DFT results

DFT-LDA run on TiIrAl₂ (I4/mmm) (remark: doubtful: it includes the strain energy of another functional's geometry) finished: formation energy = -0.63 eV/atom
HSE06@PBE run on MgO (Fm-3m), +2% uniaxial strain along [111] finished: calculated smallest direct gap = 6.302 eV [experiment: unstrained MgO (Fm-3m): band gap = 7.7 eV (direct, optical)]
DFT (PBEsol) run on beta-pyrochlore RbOs₂O₆, +3% biaxial strain in the (001) plane, other dimensions held finished: mean distance to the nearest neighbour = 2.065 Å, shortest distance from Rb to its first shell of neighbours = 3.159 Å, longest distance from Rb to its first shell of neighbours = 3.276 Å
PET-OMAD-S (machine-learned potential) run on Cs₃BrI₂ (C2/m) finished: bulk modulus = 13 GPa
DFT (PBEsol) run on SrMgF₄ (R-3m) finished: lowest optical phonon at the zone centre (negative if imaginary) = -105.8 cm⁻¹, mean electronic relative permittivity = 2.274, long-wavelength refractive index (mean over directions) = 1.508, birefringence (extraordinary less ordinary index) = 0.007
DFT (PBE) run on La₅YO₉ (P3m1), +0.75% biaxial strain in the (11-20) plane finished: volume = 16.3 Å³/atom
DFT (PBEsol) run on ordered Mg₀.₇₅Zn₀.₂₅F₂ (Cmmm) finished: formation energy = -3.25 eV/atom
r²SCAN+D3(BJ)-ATM run on orthorhombic La₂Ti₂O₇ (Cmc2₁), -1.5% biaxial strain in the (010) plane finished: calculated smallest direct gap = 3.316 eV [experiment: unstrained La2Ti2O7 (P21): optical gap = 4.0 eV]